First-principles data

* a-In–Ga–Zn–O with cation ratio In:Ga:Zn = 1:4:1, Ga atom (neighbours O at 1.83, 1.84 and 1.89 Å; H at 1.56 Å; nearest metal Ga at 3.12 Å; 1.5 Å from the defect) at an O vacancy holding two H (charge +2; as one H on metal and a hydroxyl; the missing O was bonded to 3 Ga; nearest metals Ga at 1.5 Å, Zn at 2.9 Å, Ga at 3.0 Å, Ga at 3.0 Å and Ga at 3.0 Å): HSE06 ΔSCF on r²SCAN geometries (remark: not checked against measurements; a learned potential made the glass; includes a lasting rearrangement of the glass; without the cell's charged background, about 0.2 eV higher per unit of positive charge) Ga 2p XPS binding energy shift vs. the mean over Ga atoms in the defect-free film -0.34 eV